DFT results

Compound; Space group; Case; Functional; Remark; Result
(010) In4AlAs3Sb2 surface; Cm; 6.5-Å-thick slab; PBEsol; -; conduction band minimum below the vacuum level 4.58 eV
Nb6PtGe; Pm-3; neutral Nb-on-Pt antisite, 32-atom cell, from the pure elements; HSE06; doubtful: it includes the strain energy of another functional's geometry; energy of formation 0.99 eV